HSE06 run on BaSr2O3 in P-3m1, #164 finished: theoretical VBM–CBM gap = 4.15 eV
r2SCAN run on Pr2Rh2Cu in C2/c finished: ΔHf = -0.53 eV/atom
r²SCAN+rVV10 run on rock-salt YTe finished: ΔHf = -1.54 eV/atom
r2SCAN run on Ba2MnO3 in C2/c finished: shear modulus G = 40 GPa, tensile modulus = 103 GPa